At the DFT-PBEsol level, ScGe2SbTe5 (space group P3m1, No. 156) shows a computed direct band gap of 0.403 eV.